formula, symmetry, theory, PBEsol-1/2 lowest direct band gap minus fundamental band gap [eV]
InAl2As3, Imm2, PBEsol-1/2, 0.00